Relaxed structures from a DFT study of the recoil ejection of AlF from the surface of initially bare α-Al2O3(0001), then modified (O replaced by 2 F: 10.2 per nm²); 3 Al-F and 1 F-Al bonds to the surface and whose Al lies 2.74 Å below the highest atom

They can include metastable forms, forms that only their symmetry keeps from distorting, and reference structures, such as a clean host or a free molecule. Many lattices were held, and may come from another functional. Learned potentials proposed many of the starting structures, and made any amorphous part.

A slab (56 Al, 28 F and 70 O atoms), relaxed in r2SCAN with the first 35 atoms held:
154
Lattice="12.5758 0 0 -6.2879 10.891 0 0 0 25.1" pbc="T T F"
Al 0.001 0 2
Al 8.085 1.556 2
Al 3.594 3.112 2
Al -0.897 4.668 2
Al 7.187 6.224 2
Al 2.696 7.78 2
Al -1.796 9.335 2
O 11.002 0.59 2.137
O 1.299 1.069 2.137
O 3.871 1.453 2.137
O 6.511 2.146 2.137
O 9.383 2.625 2.137
O -0.621 3.009 2.137
O 2.019 3.702 2.137
O 4.892 4.181 2.137
O 7.464 4.565 2.137
O -2.472 5.258 2.137
O 0.401 5.737 2.137
O 2.972 6.121 2.137
O 5.612 6.814 2.137
O -4.091 7.293 2.137
O -1.519 7.677 2.137
O 1.121 8.369 2.137
O 3.994 8.848 2.137
O 6.565 9.233 2.137
O -3.37 9.925 2.137
O -0.498 10.404 2.137
O 2.074 10.789 2.137
Al 5.391 1.038 3.002
Al 0.899 2.594 3.002
Al 8.984 4.149 3.002
Al 4.492 5.705 3.002
Al 0.001 7.261 3.002
Al -4.491 8.817 3.002
Al 3.594 10.373 3.002
Al 2.696 0.518 3.273
Al 10.784 2.074 3.261
Al 6.286 3.638 3.269
Al 1.8 5.188 3.273
Al -2.699 6.742 3.271
Al 5.391 8.294 3.275
Al 0.9 9.85 3.268
O 4.283 0.061 4.291
O 6.788 0.557 4.291
O 9.598 0.935 4.271
O -0.204 1.618 4.27
O 2.305 2.113 4.284
O 5.112 2.486 4.29
O 7.861 3.177 4.269
O 10.379 3.666 4.269
O 0.618 4.04 4.272
O 3.374 4.735 4.275
O 5.886 5.229 4.278
O 8.69 5.604 4.279
O -1.116 6.292 4.275
O 1.396 6.782 4.281
O 4.207 7.158 4.283
O 6.974 7.848 4.284
O -3.091 8.332 4.283
O -0.284 8.713 4.286
O 2.475 9.401 4.286
O 4.996 9.893 4.278
O -4.766 10.269 4.284
Al 0.016 0 5.146
Al 8.085 1.567 5.124
Al 3.594 3.127 5.146
Al -0.894 4.668 5.125
Al -1.802 9.319 5.142
Al 7.167 6.232 5.173
Al 2.7 7.766 5.17
Al 5.388 1.041 5.618
Al 0.919 2.592 5.608
Al 8.968 4.181 5.588
Al 4.495 5.729 5.634
Al -0.01 7.232 5.614
Al -4.5 8.804 5.631
Al 3.624 10.354 5.588
O 8.387 0.142 6.444
O 11.202 0.513 6.418
O 9.163 2.529 6.429
O -0.623 3.207 6.432
O 7.45 4.767 6.438
O -2.275 5.132 6.433
O 0.208 5.602 6.45
O 1.106 0.973 6.49
O 3.88 1.66 6.477
O 6.705 2.025 6.512
O 2.204 3.589 6.48
O 4.689 4.077 6.458
O 2.962 6.332 6.476
O 5.809 6.715 6.48
O 8.31 7.186 6.489
O -1.5 7.891 6.498
O 1.296 8.233 6.47
O 3.771 8.742 6.466
O 6.565 9.453 6.477
O -3.179 9.807 6.476
O -0.659 10.291 6.492
Al 10.734 2.093 7.219
Al 0.981 9.839 7.205
Al 6.269 3.656 7.338
Al 2.694 0.514 7.393
Al 1.782 5.214 7.409
Al -2.717 6.687 7.438
Al 5.344 8.323 7.461
Al 8.138 1.561 7.718
Al 3.598 3.102 7.712
Al -0.934 4.613 7.676
Al -1.805 9.321 7.705
Al 6.272 10.86 7.721
Al 7.234 6.227 7.768
Al 2.686 7.756 7.795
F 5.142 2.803 8.522
F 0.584 4.273 8.517
F 6.118 5.061 8.501
F -1.294 6.134 8.498
F -2.272 10.786 8.54
F 7.022 0.418 8.587
O 9.682 1.148 8.597
F -0.451 1.565 8.584
F 2.59 1.94 8.558
F 7.686 3.081 8.557
O -2.018 3.502 8.604
F 3.099 4.543 8.57
O 8.754 5.744 8.566
O 4.226 7.41 8.633
F 6.741 7.728 8.559
F -2.768 8.158 8.582
F -0.223 9.066 8.622
O 2.216 9.389 8.633
O 5.114 9.843 8.559
F -4.773 10.599 8.554
O 1.603 6.598 8.659
Al 3.701 10.364 9.514
Al 8.951 4.492 9.816
Al 10.726 2.189 9.865
Al 0.939 9.822 10.017
Al 4.497 7.383 10.334
Al 1.385 6.523 10.377
F 9.299 2.849 10.638
F 10.933 0.635 10.65
F 4.013 9.007 10.747
F 2.28 10.762 10.651
F 7.624 4.731 10.776
F -2.241 5.086 10.814
F 1.311 8.261 10.797
F -0.692 3.111 10.894
F -0.318 6.522 10.945
F -0.365 10.325 10.894
F 1.172 4.854 11.03
F 3.081 6.526 10.965
F 5.807 6.921 11.183
Al -0.618 4.81 11.475
F -0.664 4.769 13.114
